Calculated properties

HfTi3Si2C6 (space group P3m1), +1.6% uniaxial strain along [11-20] | DFT (PBEsol) | strain-induced change in total energy: 1.952 meV per atom | tension-positive uniaxial stress: 3.333 GPa
ScCsSe2O8 (space group P-3m1) | mTASK (remark: doubtful) | electron effective mass m*: 1.15 m_0